Simulation summary

- Li$_{2}$CeAcSe$_{4}$ [No. 10]: r2SCAN+rVV10 J$_{s}$ 0.055 T
- TlMgPuCl$_{6}$ [No. 163]: r2SCAN+rVV10 J$_{s}$ 0.22 T
- Ni$_{3}$Pt$_{4}$Cu [No. 51]: r²SCAN J$_{s}$ 0.45 T, spin polarization at the Fermi level -54 %
- Sr$_{12}$As$_{5}$N$_{2}$ [No. 12]: r2SCAN+rVV10 J$_{s}$ 0.052 T, spin polarization at the Fermi level 79 %